Calculated properties

Within DD-PBE0 on HSE06 geometries, O on C's site next to interstitial F in 4H-SiC [P63mc] (4H polytype, charge 0, spin 1/2, on the quasi-cubic site of C, about Cs symmetry, nucleus: Si with 4 C at 1.88 to 1.89 Å, 5.0 Å from the atom with the most spin, mean of 2 alike) (remark: the isotropic part lacks core polarization) is found to have an isotropic ²⁹Si hyperfine coupling a of -23.4 MHz and an axial ²⁹Si hyperfine coupling b (A∥ = a + 2b) of -0.76 MHz. Within PBEsol on HSE06 geometries, H$_{\mathrm{i}}$-C$_{\mathrm{Si}}$ in beta-Si$_{3}$N$_{4}$ (charge 0, spin 1/2, about Cs symmetry, nucleus: Si with 4 N at 1.72 to 1.77 Å, 2.72 Å from the atom with the most spin, mean of 2 alike) (remark: this charge is never the stable one; the isotropic part lacks core polarization) is found to have an isotropic ²⁹Si hyperfine coupling a of -31.6 MHz and an axial ²⁹Si hyperfine coupling b (A∥ = a + 2b) of -1.84 MHz. Zn$_{\mathrm{Si}}$-Ge$_{\mathrm{Si}}$ in Si (charge -1, spin 1/2, about Cs symmetry, nucleus: Si with 4 Si at 2.36 Å, 5.91 Å from the atom with the most spin, mean of 2 alike) was studied in DD-PBE0 on HSE06 geometries (remark: sensitive to the k-mesh; the isotropic part lacks core polarization), where its isotropic ²⁹Si hyperfine coupling a equals -6.48 MHz and its axial ²⁹Si hyperfine coupling b (A∥ = a + 2b) equals -1.86 MHz. The point defect C$_{\mathrm{i}}$ in alpha-quartz SiO$_{2}$ (charge +1, spin 1/2, about C1 symmetry, nucleus: Si with 3 O at 1.58 Å and 1 C at 1.97 Å, 2.69 Å from the atom with the most spin) was studied in PBEsol on HSE06 geometries (remark: a lower, rearranged state exists; the isotropic part lacks core polarization), where its isotropic ²⁹Si hyperfine coupling a equals -171 MHz and its axial ²⁹Si hyperfine coupling b (A∥ = a + 2b) equals -15.2 MHz. Within DD-PBE0 on HSE06 geometries, C on Si's site next to a vacancy of Si in zinc-blende SiGe [F-43m] (an ordered alloy, charge +1, spin 1/2, about Cs symmetry, nucleus: Si with 4 Ge at 2.39 to 2.47 Å, 2.47 Å from the atom with the most spin, mean of 2 alike) (remark: sensitive to the k-mesh; the isotropic part lacks core polarization) is found to have an isotropic ²⁹Si hyperfine coupling a of -13.5 MHz and an axial ²⁹Si hyperfine coupling b (A∥ = a + 2b) of -3.42 MHz.